Crystal; Space group; Case; Functional; Result
Zr4LiZn3; P4/mmm; -; BLYP; N(E) within ~0.2 eV of EF 0.636 states/eV per atom
hexagonal Zr3CoNi2Zn3; P-62m; -; HSE; "N(E) within ~0.2 eV of EF 0.572 states/eV per atom; spin polarization near the Fermi level 4.46 %; maximum spin magnetic moment on a single atom 1.514 μB"
tetragonal NbCoGa2; P4/mmm; -; r²SCAN; "N(E) within ~0.2 eV of EF 0.393 states/eV per atom; average band velocity magnitude at EF 5.077 10⁵ m/s; spin polarization near the Fermi level -2.27 %; maximum spin magnetic moment on a single atom 0.804 μB"
tetragonal TiPtAg; P4/nmm; -; LDA (VWN); N(E) within ~0.2 eV of EF 0.463 states/eV per atom
TaTi4VC3; P3m1; -; r²SCAN; "N(E) within ~0.2 eV of EF 0.737 states/eV per atom; spin polarization near the Fermi level 1.74 %; maximum spin magnetic moment on a single atom 0.364 μB"
HfCu3S4; I-42m; on the lattice of TiCu3S4; optB88-vdW; N(E) within ~0.2 eV of EF 1.031 states/eV per atom
cubic MnFeNiGa; F-43m; at 2.5 GPa; r²SCAN; "N(E) within ~0.2 eV of EF 0.554 states/eV per atom; average band velocity magnitude at EF 2.095 10⁵ m/s; spin polarization near the Fermi level 66.91 %; maximum spin magnetic moment on a single atom 3.147 μB"
orthorhombic WMoIrCu; Pmmm; -; r²SCAN; "N(E) within ~0.2 eV of EF 0.837 states/eV per atom; average band velocity magnitude at EF 4.106 10⁵ m/s"